Computed values

formula & space group & case & theory & remark & Hf-177 isotropic HFCC [MHz] & ¹⁷⁷Hf dipolar HFC A$_{dip}$ (A∥ = A$_{iso}$ + 2A_dip) [MHz] \\
\hline
polar orthorhombic hafnium(IV) oxide & Pca2$_1$ & C-for-O substitution neighboring a Zr-for-Hf substitution (CO–ZrHf), charge +1, spin 1/2, on the O site with 4 Hf at a mean 2.18 Å, about C1 symmetry, nucleus: Hf with 6 O at 2.02 to 2.35 Å and 1 C at 2.52 Å, 2.52 Å from the atom with the most spin & r2SCAN on HSE06 geometries & the electron may be partly the host's own; the isotropic part lacks core polarization & 26.2 & 6.56 \\